- In2ZnTe2S2 (space group C2): r²SCAN+rVV10 electron effective mass in a direction tilted 6 degrees from the a axis 0.17 m_e, electron effective mass along b 0.21 m_e, conduction-band effective mass at 6° from the normal to the (001) plane 0.23 m_e
- Tl2GeAs2S6 (space group P-3): r²SCAN+rVV10 ab-plane effective electron mass 0.39 m_e, electron mass parallel to the c-axis 0.35 m_e
- Hg2Cs3Br7 (space group Cmmm): r²SCAN+rVV10 electron effective mass along a 0.23 m_e, electron mass parallel to the c-axis 0.29 m_e, electron effective mass along b 0.35 m_e
- AlNiDy3S7 (space group P6_3): r²SCAN ab-plane effective electron mass 6.9 m_e, electron mass parallel to the c-axis 4.8 m_e